r2SCAN meta-GGA predicts that Co at the Ag position (CoAg) in AISe [#166] (1-in-7 replacement) has a substitution energy E$_{sub}$ of 1.33 eV.
r2SCAN meta-GGA predicts that Sb at the Mg position (SbMg) (site 1 of 2) in Mg$_{2}$WMoO$_{6}$ [#146] (1-in-8 replacement) has a substitution energy E$_{sub}$ of 6.27 eV.
SevenNet-l3i5 (machine-learned potential) gives Ag at the Ge position (AgGe) in MnCo$_{2}$Ge [#225] (1-in-8 replacement) a substitution energy E$_{sub}$ of 2.00 eV.
MACE-MPA-0 (machine-learned potential) gives I substituting for Se (site 2 of 2) in Cu2CdSnSSe3 [Cm] (1 in 12) a substitution energy E$_{sub}$ of 0.43 eV.